| compound | symmetry | case | method | remark | result | lab value |
|---|---|---|---|---|---|---|
| Mo<sub>2</sub>CoPtSi<sub>8</sub> | P2/m | - | LDA | - | average distance between Mo and its 8 nearest neighbours 2.553 Å | - |
| ordered In<sub>0.8</sub>Ga<sub>0.2</sub>P | R3m | (11-20) slab, d<sub>slab</sub> = 4.1 Å | PBE | - | ionization potential 5.50 eV | - |
| Li<sub>9</sub>Bi<sub>2</sub>Sb | Immm | - | vdW-DF2 | - | heat of formation -0.57 eV per atom | - |
| SnBiSbTe4 | C2/m | sheet, 1 layer | rVV10 | doubtful | EA 4.48 eV | - |
| Fe3NiB2 | Fmm2 | - | PBEsol | - | unit-cell edge length a 4.168 Å; b 7.048 Å; unit-cell parameter c 7.086 Å; density 7.909 g/cc; average nearest-neighbor distance ⟨d<sub>NN</sub>⟩ 2.119 Å; minimum distance between any two atoms 2.084 Å | - |
| BN | - | atomically thin sheet | LDA | - | EA 1.60 eV | - |
| ordered Al<sub>0.5</sub>In<sub>0.5</sub>N | R3m | (11-20) slab, d<sub>slab</sub> = 6.6 Å | PBE | - | ionization potential 5.28 eV | - |
| rhombohedral BiFeO<sub>3</sub> | R3c | Co dopant on a Fe site (Co<sub>Fe</sub>), site fraction 1/6 | PBE | doubtful | substitutional energy 1.24 eV | - |
| AlBSb<sub>2</sub> | P3m1 | Te dopant on a Sb site (Te<sub>Sb</sub>) (next to 1 Al and 3 B), site fraction 1/18 | PBEsol | - | substitutional energy 0.81 eV | - |
| AlS | - | Sn dopant on an Al site (Sn<sub>Al</sub>) in a sheet, site fraction 1/18 | HSE06 | doubtful | EA 3.79 eV | - |
| MgPb | Pmma | (001) slab, d<sub>slab</sub> = 10.7 Å | LDA | - | density of states within about 0.2 eV of the Fermi energy 0.411 states/eV per atom | - |
| Mg<sub>3</sub>SSe<sub>2</sub> | P3m1 | (11-20) slab, d<sub>slab</sub> = 6.2 Å | PBE | - | γ<sub>surf</sub> 0.49 J/m2 | - |
| beta-MnB | - | (001) slab, d<sub>slab</sub> = 4.1 Å | rev-vdW-DF2 | doubtful | net magnetic moment μ 0.50 μB/atom | - |
| Sc<sub>4</sub>Zr<sub>3</sub>O<sub>12</sub> | R-3 | - | LDA | doubtful | m<sub>e</sub>* 1.54 m_0 | - |
| Pd<sub>2</sub>Si | P-62m | (10-10) slab, d<sub>slab</sub> = 11.2 Å | PBEsol | - | vacuum work function 4.83 eV | Pd2Si (P-62m): work function = 5.1 eV (approximate mid-value of reported values) |
| α′-Ag<sub>3</sub>In | Pm-3m | neutral In monovacancy (V<sub>In</sub>), 32 atoms/cell | PBE | doubtful | density of states within about 0.4 eV of the Fermi energy 0.300 states/eV per atom | - |
| Na<sub>2</sub>LiRh<sub>3</sub>O<sub>6</sub> | C2/m | (010) slab, d<sub>slab</sub> = 9.4 Å | r2SCAN+D3(BJ)-ATM | - | γ<sub>surf</sub> 2.20 J/m2 | - |
| Hf<sub>2</sub>CO | R-3m | (10-10) slab, d<sub>slab</sub> = 4.7 Å | PBE | - | vacuum work function 3.87 eV | - |
| alpha-cristobalite GeO2 | P41212 | (100) surface, 9.9 Å film | PBEsol | - | calculated minimum vertical band gap 3.073 eV | bulk GeO2 (rutile, P42/mnm): band gap = 4.68 eV |
| KO4Cl | Pnma | (001) surface, 3.7 Å film | PBE | - | ionization potential 7.26 eV | - |
| Mg6SeSTe4 | C2/m | - | PET-MAD-S 1.6 (machine-learned potential) | - | Debye temperature derived from elastic moduli 322.8 K | - |
| Ba<sub>2</sub>F<sub>2</sub>BrCl | P4mm | O dopant on a Cl site (O<sub>Cl</sub>), site fraction 1/4 | PBEsol | - | substitutional energy 2.91 eV | - |
| Sn<sub>2</sub>Ge<sub>2</sub>SeTe<sub>3</sub> | Pm | atomically thin sheet, 2 ML | HSE06@PBE | doubtful: the step to a band edge, which was taken from another method's bands, may not hold here | ionization potential 3.86 eV | - |
| Si<sub>2</sub>CGe | P3m1 | (11-20) slab, d<sub>slab</sub> = 5.1 Å | PET-OMAD-S (machine-learned potential) | - | γ<sub>surf</sub> 0.75 J/m2 | - |